First-principles data

r2SCAN+rVV10 run on Te2AsPI2 (Pm, monoclinic) (remark: doubtful: it includes the strain energy of another functional's geometry) finished: ΔE_mix vs. P3m1 TeAsI and P3m1 TePI = -0.64 meV atom⁻¹